* GeTe(110) [Fm3̄m]/ZnCl₂(010) [Pna2₁] junction: r²SCAN+rVV10 with HSE06 band edges valence band offset of GeTe with respect to ZnCl₂ 3.32 eV, conduction band offset of GeTe with respect to ZnCl₂ -1.97 eV
* ZnSe(100) [F4̄3m]/Cu₂ZnSnS₄(100) [I4̄] junction: r²SCAN+rVV10 with HSE06 band edges valence band offset of ZnSe with respect to Cu₂ZnSnS₄ -0.319 eV, conduction band offset of ZnSe with respect to Cu₂ZnSnS₄ 0.693 eV
* CaF₂(110) [Fm3̄m]/MoO₃(100) [Pnma] junction: r²SCAN+rVV10 with HSE06 band edges valence band offset of CaF₂ with respect to MoO₃ 1.01 eV, conduction band offset of CaF₂ with respect to MoO₃ 7.30 eV
* GeTe(100) [Fm3̄m] covered by MgF₂(100) [P4₂/mnm]: r²SCAN+rVV10 work of separation W_sep 0.231 J/m^2, shortest nearest-neighbour distance across the interface 3.26 Å, interface dipole barrier 0.317 eV
* TbN(100) [Fm3̄m] covered by Mg₂Sn(111) [Fm3̄m]: r²SCAN+rVV10 work of separation W_sep 0.913 J/m^2, shortest nearest-neighbour distance across the interface 2.12 Å, interface dipole barrier 0.708 eV
* YbPd(111) [Pm3̄m] covered by Li(111) [Im3̄m], lattice match 3: r²SCAN+rVV10 work of separation W_sep 2.13 J/m^2, shortest nearest-neighbour distance across the interface 2.63 Å
* Im-3m Nb(110) on R-3m NaLuS2(10-14): r²SCAN+rVV10 shortest nearest-neighbour distance across the interface 2.57 Å, interface dipole barrier 1.78 eV
* Pt₂Si(100) [I4/mmm] covered by IrGe₄(101̄0) [P3₁21]: r²SCAN+rVV10 work of separation W_sep 2.56 J/m^2, shortest nearest-neighbour distance across the interface 2.44 Å, interfacial contact potential -0.583 eV
* SiC(110) [F4̄3m]/BeO(112̄0) [P6₃mc] junction: r²SCAN+rVV10 with HSE06 band edges valence band offset of SiC with respect to BeO 3.23 eV, conduction band offset of SiC with respect to BeO -4.14 eV
* Cmcm V2B3(010) on Pnma Ni2Si(001): r²SCAN+rVV10 work of separation W_sep 4.82 J/m^2, shortest nearest-neighbour distance across the interface 2.08 Å, interfacial contact potential -0.648 eV
* Ge(100) [Fd3̄m] covered by Bi₂MoO₆(110) [Pca2₁], lattice match 2: r²SCAN+rVV10 work of separation W_sep 0.733 J/m^2, shortest nearest-neighbour distance across the interface 1.88 Å, interface dipole barrier -0.510 eV
* CaO(100) [Fm3̄m]/TiS₂(0001) [P3̄m1] junction: r²SCAN+rVV10 with HSE06 band edges valence band offset of CaO with respect to TiS₂ -0.703 eV, conduction band offset of CaO with respect to TiS₂ 3.99 eV